First-principles data

## SrYAl2Ga2 [Imm2]
DFT (LDA) results
formation energy from the elements: -0.5 eV/atom

## monoclinic Al2 Se5 [#12]
r2SCAN+D3(BJ) results
formation energy from the elements: -0.7 eV/atom

## triclinic Pd1 S4 Se1 Sn2 Te1 [#1]
r2SCAN+D3(BJ) results
formation energy from the elements: -0.4 eV/atom

## tetragonal Rh3 Zn1 [#139]
PET-OMAD-S (machine-learned potential) results
formation energy from the elements: -0.2 eV/atom

## cubic Mg6 O8 Si1 [#225]
DFT (PBEsol) results
formation energy from the elements: -2.8 eV/atom

## triclinic Al4 Cl4 S1 Se3 [#1]
revTPSS results
remark: doubtful: it includes the strain energy of another functional's geometry
formation energy from the elements: -1.2 eV/atom

## rhombohedral Al2 In1 N7 Sc4 [#160]
PET-MAD-S 1.6 (machine-learned potential) results
formation energy from the elements: -1.6 eV/atom

## Pd6Ge2Si [P-6]
hybrid DFT (HSE06) results
formation energy from the elements: -0.8 eV/atom

## hexagonal Ag1 Ba1 Bi1 [#194]
hybrid DFT (HSE06) results
formation energy from the elements: -0.8 eV/atom

## hexagonal Al3 Pt1 Si2 Zr3 [#189]
optB86b-vdW results
formation energy from the elements: -0.8 eV/atom

## In2GaAlAs4 [Cm]
PET-OMAD-S (machine-learned potential) results
formation energy from the elements: -0.3 eV/atom

## Rb2AgAuS2 [P-6m2]
DFT (PBEsol) results
formation energy from the elements: -0.6 eV/atom